Calculated properties

rVV10 run on VHf2Se6 in P-31m finished: density of states within about 0.4 eV of the Fermi level = 0.472 states/eV per atom, spin polarisation near the Fermi level = 72.11 %, largest spin moment on one atom = 1.352 μB
DD-RSH-CAM run on antifluorite magnesium germanide in Fm3̄m, no. 225, vanadium dopant on a Mg site, substituted fraction x = 1/32 (remark: doubtful) finished: calculated gap between filled and empty levels = 0.054 eV
r²SCAN+rVV10 run on Bi₂Ni (110) in Pa3̄, no. 205, 9.2-Å-thick slab finished: density of states within about 0.4 eV of the Fermi level = 0.556 states/eV per atom
PBEsol run on manganese pyroarsenate (Mn₂As₂O₇) in C2/m, no. 12 (remark: not the ground state) finished: net magnetic moment = 0.91 μB per atom
HSE06 run on gadolinium tantalate (GdTaO₄) in P2/c, no. 13, Nb dopant on a Ta site (NbTa), substituted fraction x = 1/4 finished: calculated widest gap near the Fermi level = 5.247 eV, calculated gap between filled and empty levels = 5.247 eV, net spin moment of the cell = 28 μB, largest spin moment on one atom = 6.937 μB
optB86b-vdW run on AuTi₄SbN₂ in P6̄m2, no. 187, neutral N vacancy (VN), simulation box of 32 atoms finished: density of states within about 0.4 eV of the Fermi level = 0.741 states/eV per atom
evGW@r²SCAN run on wurtz-stannite SnCdAg₂S₄, Li dopant on an Ag site (LiAg), substituted fraction x = 1/8 finished: calculated widest gap near the Fermi level = 1.396 eV, calculated gap between filled and empty levels = 1.396 eV
MACE-MPA-0 (machine-learned potential) run on ZnZr₆Sb₂ in P6̄2m, no. 189 finished: shear modulus (Hill average) = 49.89 GPa, Young's modulus (Hill average) = 128.5 GPa, elastic constant C11 = 167.4 GPa, elastic constant C12 = 78.97 GPa, elastic constant C13 = 74.08 GPa, elastic constant C33 = 128.6 GPa